DFT results

Within r²SCAN, fluorite-type ScH2 in Fm-3m is found to have a density of states within about 0.2 eV of the Fermi energy of 0.224 states/eV per atom and an average Fermi velocity of 5.917 10⁵ m/s.
BaSb2 in P21/m, monoclinic (+1.2% uniaxial strain along [001]) was studied in PET-MAD-S 1.6 (machine-learned potential) (remark: doubtful: it relaxed to a cell whose proportions differ from the given one's by over 8%), where its strain energy per atom equals 0.435 meV/atom and its tension-positive uniaxial stress equals 0.318 GPa.